Computed values

| Formula | Symmetry | System | Method | Remark | Result | experiment |
|---|---|---|---|---|---|---|
| orpiment (arsenic trisulfide) | P2_1/c | S-site Br (Br_S) (site 1 of 3), Br doping level: 8.33% | LDA | doubtful: it relaxed to a cell whose proportions differ from the given one's by over 8% | calculated largest energy gap near the Fermi level 0.536 eV; calculated HOMO-LUMO gap 0.000 eV | undoped As2S3 (monoclinic, P21/c): band gap 2.6 eV |
| orthorhombic Co3Cu2Al8(110) | Cmmm | 19.6 Å slab | v2-sregTM | - | density of electronic states g(E) within roughly 0.2 eV on either side of the Fermi level 0.381 states/eV per atom | - |
| MgIr8 | - | (110) thin film, around 12 Å thick, {100} surface in the parent cubic setting, substitutional Co on the outermost Ir sites | HSE06 | - | magnetization M 0.9 μB/atom | - |
| monoclinic ScHfZr2N | P2/m | Sc-site W (W_Sc), site fraction 1/6 | PBEsol | - | substitution energy E_sub 0.5 eV | - |
| tetragonal HfTaC2(001) | P4/nmm | 9.0 Å slab | r²SCAN | - | E_vac − EF 3.3 eV | - |
| Hf2Ta2C3 | C2/m | - | PBEsol | without LO-TO splitting | highest phonon wavenumber at q = 0 (without LO–TO splitting) 713 1/cm | - |
| Sc5Zn4Al | P4/mmm | (101) surface, 13.0 Å film | PBEsol | - | E_vac − EF 3.6 eV | - |
| monoclinic Sn5Ge2Si5 | Pm | Sn-site Pb (Pb_Sn) (next to 1 Ge and 3 Sn), site fraction 1/10 | r²SCAN+SOC | - | density of electronic states g(E) within roughly 0.4 eV on either side of the Fermi level 0.107 states/eV per atom | - |
| trigonal InAl3As4 | P3m1 | - | PBEsol | - | calculated lowest direct bandgap 0.963 eV | - |
| RuNi3Al4 | P4/mmm | (110) surface, 8.3 Å film | r²SCAN | - | E_vac − EF 4.8 eV | - |
| cubic Si3As4 | P-43m | neutral As vacancy defect (Vac_As), As-rich environment, 28 atoms per supercell | r²SCAN | - | formation energy E_f 2.5 eV | - |
| triclinic Cu2HgBr3I | P1 | neutral Br on the I site (Br_I), 35-atom supercell, referenced to the pure elements | PET-MAD-S 1.6 (machine-learned potential) | - | formation energy E_f -0.2 eV | - |
| HfSn3S7Se | Cm | neutral Sn vacancy (next to 4 S and 2 Se), 24-atom cell, from the pure elements | r²SCAN+D3(BJ)-ATM | - | formation energy E_f 3.7 eV | - |
| rhombohedral ScZr2Rh4Zn(11-20) | R-3m | 11.2 Å slab | PBEsol | - | surface energy σ 1.8 J/m^2 | - |
| Ti2C | I41/amd | Ta substituting for Ti, 1 in 16 | r²SCAN | - | a 6.103 Å; lattice constant c 8.630 Å; avg. dopant–NN distance (3 neighbors) 2.135 Å; ΔV/V (per-atom volumes) 0.380 % | - |
| Ta2Si | I4/mcm | Mg substituting for Si, 25% Mg | LDA | - | density of electronic states g(E) within roughly 0.4 eV on either side of the Fermi level 0.639 states/eV per atom | - |
| orthorhombic Cu2HgSiS2Se2(110) | Fmm2 | 11.1 Å slab | PBEsol | - | ionization energy 5.5 eV | - |
| trigonal Cs2KI3(11-20) | P-3m1 | 10.5 Å slab | r²SCAN | - | electron affinity χ 1.3 eV | - |
| rhombohedral ZrMnZn3Cu | R3m | - | r²SCAN | - | bulk modulus B 113 GPa | - |
| Ba2Y2AgAuTe6 | Amm2 | - | SCAN | - | calculated band gap 1.0 eV | - |
| HfCuSi2 | P4/nmm | (100) surface, 5.5 Å film | HSE06 | - | E_vac − EF 4.4 eV | - |
| Na3Sr3Sb2Bi | - | (10-10) thin film, with a thickness of about 14 Å, orientation given in the ordered crystal's own axes | HISS | - | ionization energy 3.1 eV | - |
| cubic Y2RuCo | Fm-3m | - | SevenNet-l3i5 (machine-learned potential) | - | Hill shear modulus 19.59 GPa; Young's modulus (Voigt–Reuss–Hill average) 54.63 GPa; c11 149.7 GPa; c12 54.95 GPa; c44 9.79 GPa; νH 0.395 | - |
| hexagonal Ru2B3 | P6_3/mmc | B-site Ga (Ga_B) (6-fold site), site fraction 1/24 | PET-OMAD-S (machine-learned potential) | - | substitution energy E_sub 1.9 eV | - |